BaCaLaAsO6 (F-43m, #216) / MACE-MPA-0 (machine-learned potential) / lowest optical phonon at the zone centre (negative if imaginary): -157.6 cm⁻¹
LiMg4As3 (P-6m2, #187) / PET-OMAD-S (machine-learned potential) / lowest optical phonon at the zone centre (negative if imaginary): -282.4 cm⁻¹
ordered Al0.25Ga0.75P (P-43m, #215), under biaxial strain of -1.2% in the (001) plane / PBEsol / lowest optical phonon at the zone centre (negative if imaginary): 93.54 cm⁻¹ / mean electronic relative permittivity: 9.964 / long-wavelength refractive index (mean over directions): 3.157
InGaS3 (C2/m, #12) / PBEsol / lowest optical phonon at the zone centre (negative if imaginary): -86.15 cm⁻¹
ordered Cd0.5Zn0.5S0.5Se0.5 (P3m1, #156) / Stillinger-Weber (force field) / lowest optical phonon at the zone centre (negative if imaginary): 89.44 cm⁻¹
Cd2Zn5O7 (R3m, #160) / MACE-MPA-0 (machine-learned potential) / lowest optical phonon at the zone centre (negative if imaginary): 28.64 cm⁻¹
ordered Hg0.5Zn0.5Se (R3m, #160), under biaxial strain of +2% in the (0001) plane / PBEsol+D3(BJ) / lowest optical phonon at the zone centre (negative if imaginary): 21.77 cm⁻¹
WSeTe, two-dimensional structure, under an in-plane biaxial strain of +1% / PBEsol / lowest optical phonon at the zone centre (negative if imaginary): 139.8 cm⁻¹
SnGeBi2Te5 (R3m, #160) / LDA / lowest optical phonon at the zone centre (negative if imaginary): 26.95 cm⁻¹
HfTiN2 (P-6m2) / PBE / lowest optical phonon at the zone centre (negative if imaginary): 178.3 cm⁻¹
MnZnTe2 (R-3m, #166) / PBE / lowest optical phonon at the zone centre (negative if imaginary): 31.97 cm⁻¹
ordered Zn2Sn0.5Si0.5O4 (I-4, #82) / MACE-MPA-0 (machine-learned potential) / lowest optical phonon at the zone centre (negative if imaginary): 79.64 cm⁻¹
TlI, sheet / rev-vdW-DF2 / lowest optical phonon at the zone centre (negative if imaginary): 19.25 cm⁻¹
ordered NaMg0.5Zn0.5As (P-4m2, #115), under biaxial strain of -2% in the (001) plane / PET-MAD-S 1.6 (machine-learned potential) / lowest optical phonon at the zone centre (negative if imaginary): 113.4 cm⁻¹
SnGeO4 (P2/c), -3.6% biaxial strain in the (100) plane, other dimensions held / PBEsol / lowest optical phonon at the zone centre (negative if imaginary): 145.3 cm⁻¹ / mean electronic relative permittivity: 4.397 / long-wavelength refractive index (mean over directions): 2.097
cubic barium titanate (Pm-3m, #221) / PBEsol / lowest optical phonon at the zone centre (negative if imaginary): -179.8 cm⁻¹
Al2Ta (P6/mmm, #191) / PBEsol / lowest optical phonon at the zone centre (negative if imaginary): 111.7 cm⁻¹
WSSe, sheet / GFN1-xTB (tight binding) / lowest optical phonon at the zone centre (negative if imaginary): 97.40 cm⁻¹
rock-salt SnP (Fm-3m), -1.5% uniaxial strain along [001] / PBEsol / lowest optical phonon at the zone centre (negative if imaginary): 119.6 cm⁻¹
sulfur (S) (P3221, #154), pressurized to 3 GPa / PBE+D3(BJ) / lowest optical phonon at the zone centre (negative if imaginary): 186.9 cm⁻¹ / mean electronic relative permittivity: 8.790 / long-wavelength refractive index (mean over directions): 2.965 [measured: S (α, orthorhombic, Fddd) at ambient pressure: refractive index 2.0377 (at 589 nm, orthorhombic)]
KCeCo2O6 (P4/mmm, #123) / MACE-MPA-0 (machine-learned potential) / lowest optical phonon at the zone centre (negative if imaginary): -130.7 cm⁻¹
HfSiCSn (P3m1) / MACE-MPA-0 (machine-learned potential) / lowest optical phonon at the zone centre (negative if imaginary): -49.49 cm⁻¹
tetragonal thallium indium diselenide / LDA / lowest optical phonon at the zone centre (negative if imaginary): 22.17 cm⁻¹
Sn2Si3C5 (R3m) / MACE-MPA-0 (machine-learned potential) / lowest optical phonon at the zone centre (negative if imaginary): 47.50 cm⁻¹
indium monotelluride (InTe) (C2/m, #12) / PET-OMat-S+D3(BJ) (machine-learned potential) / lowest optical phonon at the zone centre (negative if imaginary): 44.21 cm⁻¹
B3NPAs (P3m1, #156) / PET-MAD-S 1.6 (machine-learned potential) / lowest optical phonon at the zone centre (negative if imaginary): 161.2 cm⁻¹
IrSnO4 (Cmmm, #65) / MACE-MPA-0 (machine-learned potential) / lowest optical phonon at the zone centre (negative if imaginary): 96.83 cm⁻¹
Ti4NiP (P4/mcc) / PET-OMat-S (machine-learned potential) / lowest optical phonon at the zone centre (negative if imaginary): 137.6 cm⁻¹
ordered Sn0.25Si0.75O2 (Cmmm, #65), +1.2% [100] uniaxial strain / PBEsol / lowest optical phonon at the zone centre (negative if imaginary): 180.8 cm⁻¹ / mean electronic relative permittivity: 3.757 / long-wavelength refractive index (mean over directions): 1.938
K4CdP2 (R-3m) / PBE / lowest optical phonon at the zone centre (negative if imaginary): 49.68 cm⁻¹
1T-platinum disulfide (P-3m1, #164), under biaxial strain of -1.2% in the (0001) plane / GFN1-xTB (tight binding) / lowest optical phonon at the zone centre (negative if imaginary): -285.8 cm⁻¹
GaBNP (P-6m2, #187), using the AlBNP cell parameters / LDA / lowest optical phonon at the zone centre (negative if imaginary): 41.08 cm⁻¹